We ran DFT-r2SCAN on Ca2Pt4Ge3P (space group P-4m2) and found that its electron occupation of the 3p subshell per phosphorus atom is 3.8 and its centroid of the occupied P 3p PDOS (E_F = 0) is -4.57 eV.